* pristine amorphous InGaZnO<sub>4</sub>, etch step *InCl + HCl(g) → *InCl-Cl + H (on 1 O) (HCl splitting its H-Cl bond; once the site has reacted with 1 HCl), initial In–O bond lengths of 1.96, 2.01, 2.13 and 2.22 Å for one In at the site, 1.16 nm² cell: r²SCAN+rVV10 (remark: one patch of a glass that a learned potential made; the reference surface relaxed to a lower form; the site starts with other ligands than the equation's) length of the new In-Cl bond in the product 2.38 Å